DFT results

formula & space group & system & functional & remark & result \\
\hline
bare rutile TiO2(110) & - & etch step *Ti + *OH + HBr(g) → *Ti-Br + H2O(g) (HBr turning OH into H2O; once the site has reacted with 1 HBr), 1.15 nm² cell & HSE06-D3(BJ)//r2SCAN+rVV10 & not checked against measurements; sensitive to the slab's thickness & reaction energy ΔE = E(separated products) − E(separated reactants) 0.60 eV; lowest reaction energy found among the sites, separated reactants to separated products 0.15 eV; E(adsorbed products) − E(separated reactants) -1.30 eV \\
glassy InGaZnO$_{4}$ & - & Ga atom (bonded to 4 O at 1.80 to 1.89 Å) (the higher in coupling of 2 such), no defects, quench #7 & r2SCAN with semicore states & such values missed their lab check; a learned potential made the glass; the sign means little, as η is near 1 & C_Q(⁷¹Ga) 13.7 MHz \\
Cl solute at the fcc Ir Σ3 (111)[1$\bar{1}$0] STGB (coherent twin) & - & substituted for Ir, areal solute concentration 3.12 atoms/nm² & r2SCAN meta-GGA & - & closest Cl-Ir approach 2.33 Å; Bader charge on the chlorine solute -0.33 e; Δδ$_{n}$ (normal expansion, relative to clean GB) 0.08 Å \\
α-cristobalite SiO2(101) with 4.9 single silanols per nm² & - & surface O atom (bonded to Si, and to Si of the adsorbate; 0.4 Å below the adsorbate-free surface's top heavy atom) beside the adsorbed product of the step O-SiPh(OMe)2* + H2O → O-SiPh(OH)(OMe)* + MeOH (earlier: SiPh(OMe)3 binds at O-H and loses OMe as MeOH), coverage 0.61 per nm² & PBEsol ΔSCF on r2SCAN+rVV10 geometries & its lab check passed, but had no case like this; the product may have lower forms & binding energy E$_{b}$ of the oxygen 1s level with respect to the vacuum level of the surface without adsorbates (calibrated to one measured line) 537.77 eV; XPS chemical shift of O 1s from the substrate component -0.17 eV \\
non-crystalline In–Ga–Zn oxide with [In]:[Ga]:[Zn] = 2:1:1 & - & O atom (bonded to 2 In, 1 Ga and 1 Zn; to 1 In, 1 Ga and 1 Zn without the defect; 4.00 Å from the defect) at interstitial H (charge -1; as a hydroxyl; nearest metals In at 2.6 Å, In at 2.7 Å, Zn at 2.8 Å, Ga at 2.8 Å and Zn at 3.2 Å) & r2SCAN meta-GGA & not checked against measurements; a learned potential made the glass; it may ionize in a larger cell; metals trap two of the electrons, and in HSE06 such forms are almost never as stable as charge +1; without the cell's charged background, about 0.2 eV higher per unit of positive charge; with the core hole its sign may differ & initial-state O 1s core-level binding energy shift relative to the O average in the defect-free film 0.77 eV; defect-induced initial-state shift in the O 1s binding energy of the same atom 0.41 eV \\
monoclinic (P21/c) ZrO2 with La on 6.25% of the cation sites and Ta on 6.25% of the cation sites & - & clamped to the polar phase's (001) plane at +2% biaxial strain, in its own lowest orientation, one quasi-random Zr28La2Ta2O64 cell & r2SCAN+rVV10 & - & crystal volume per cation-sublattice site 35.88 Å^3; half the trace of the in-plane stress tensor (tensile positive) 0.2 GPa \\
non-crystalline In–Ga–Zn oxide with [In]:[Ga]:[Zn] = 4:2:3 & - & O atom (neighbours Zn at 2.00 Å (which has 5 O), In at 2.10 Å (5 O), In at 2.23 Å (5 O), In at 2.26 Å (6 O); 2.58 Å from the defect) at an O vacancy holding two H (charge 0; as two H on metals; the missing O was bonded to 3 In; nearest metals In at 2.0 Å, In at 2.2 Å, In at 2.3 Å, Ga at 3.0 Å and Zn at 3.1 Å) & r2SCAN meta-GGA & not checked against measurements; a learned potential made the glass; with the core hole its sign may differ & initial-state O 1s core-level binding energy shift relative to the O average in the defect-free film -0.43 eV; defect-induced initial-state shift in the O 1s binding energy of the same atom -0.27 eV \\
bare NiAl(110) & - & surface Al atom (bonded to 6 Ni and 4 Al, and to I of the adsorbate; 0.1 Å below the adsorbate-free surface's top heavy atom; one of 4 alike) beside reacted SiI4 (split into Si (on Al and Ni) and 4 × I (on Al and Ni)), coverage 1.08 per nm² & r2SCAN+rVV10 & other products may be lower & d$_{min}$(Al–Ni) 2.43 Å; distance from Al to its farthest bonded Ni neighbor 2.57 Å; minimum Al–Al bond length 2.80 Å; longest Al-Al bond distance 2.89 Å; interatomic distance of the Al-I bond (substrate to adsorbate) 2.81 Å \\
β-silicon nitride & P6$_{3}$/m & silicon-site scandium, charge state -1 & HSE06 hybrid DFT & its small supercell probably lowers the symmetry & Sc–N interatomic distance (3 closest N neighbours) 1.98 Å; spring constant along the Sc–N axis for each of the 3 nearest N atoms 14.2 eV/Å²; 4th shortest Sc–N interatomic distance 2.00 Å; spring constant along the line from scandium to the 4th closest nitrogen atom 12.7 eV/Å² \\
8 ML MoSe$_{2}$ in the AbA BcB CaC AbA BcB CaC AbA BcB stacking arrangement & - & stacking written from the bottom layer up, anion sites capitalized & DFT-LDA & not checked against measurements & interlayer distance between the facing atomic planes of layers 1 and 2 from the bottom 3.041 Å; interlayer distance between the facing atomic planes of layers 2 and 3 from the bottom 3.046 Å; interlayer distance between the facing atomic planes of layers 3 and 4 from the bottom 3.046 Å; interlayer distance between the facing atomic planes of layers 4 and 5 from the bottom 3.046 Å; interlayer distance between the facing atomic planes of layers 5 and 6 from the bottom 3.046 Å; interlayer distance between the facing atomic planes of layers 6 and 7 from the bottom 3.046 Å \\
third intermediate in the aqueous cleavage of the Si-O bond of Si(OH)2-O in the ring Si(OH)2O(Si(OH)2O)3 (a cluster model of SiO2) by HF2⁻ & - & 3 further explicit waters, etchant at 1 mol/L, associative path; at this point: adduct & ωB97M-V/SMD//B3LYP-D4 & - & Si-O Wiberg bond order (bond to the leaving group) 0.37; intrinsic atomic orbital (IAO) charge on the Si center 1.93 e; IAO charge on the leaving O -0.87 e; Wiberg bond order of the new Si–F bond 0.49 \\
TaN & P-6m2 & WC-type structure, under a constant hydrostatic tension of 2 GPa, in tension along [2-1-10], other stresses relaxed, stress and strain counted from the hydrostatic state & r2SCAN meta-GGA & - & dilatation at 15% applied strain in tension 9.0 %; dilatation at 17.5% applied strain in tension 10.3 %; dilatation at 20% applied strain in tension 11.7 %; dilatation at 22.5% applied strain in tension 12.8 %; dilatation at 25% applied strain in tension 13.6 %; dilatation at 27.5% applied strain in tension 14.4 % \\
ferroelectric Pca2_1 HfO$_{2}$(001) film sandwiched between W(110) electrodes under short-circuit conditions & - & 6-cation-layer film, bcc-W strained to the film lattice, abrupt monodomain model, polarization referenced to the cubic fluorite phase & LDA on r2SCAN+rVV10 geometries & not checked against measurements; the film is so thin that its interfaces distort its middle & internal electric field along the film normal (positive along the polarization) 1.9 MV/cm \\
polar orthorhombic (Pca21) Hf0.5Zr0.5O2 with Al on 6.25% of the cation sites, compensating vacancies on 1.56% of the O sites and uncompensated vacancies on 1.56% of the O sites & - & stress-free, one quasi-random Hf15Zr15Al2O62 cell, uniform polarization reversal with oxygen crossing the cation planes, through Pbcm & r2SCAN meta-GGA & not checked against measurements & polarization reversal barrier 155.8 meV per formula unit; ΔE(reversed − initial), same dopant site occupancy 30.2 meV per formula unit; P$_{s}$ along c (ΔP/2) 73.2 μC cm⁻² \\
Ti(CH$_{3}$)(NH$_{2}$)Cl$_{3}$(a) → Ti(NH$_{2}$)Cl$_{3}$(a) + CH$_{3}$(a), TiN(100), N/Ti termination & - & - & r2SCAN+rVV10//rev-vdW-DF2 & this method puts whole depositions too far uphill & ΔE$_{rxn}$ (species adsorbed separately) -0.49 eV \\
the first intermediate in the aqueous cleavage of the Ge-O bond of Ge(OH)3-OSiH3 (a cluster model of SiGe's oxide) by two HF & - & 3 further explicit waters, etchant at 1 mol/L, its parts already together, associative path; at this point: adduct & ωB97M-V/SMD//B3LYP-D4 & - & Ge-O Wiberg bond order (bond to the leaving group) 0.71; intrinsic atomic orbital (IAO) charge on the Ge center 1.78 e; IAO charge on the leaving O -0.98 e; Wiberg bond order of the new Ge–F bond 0.49 \\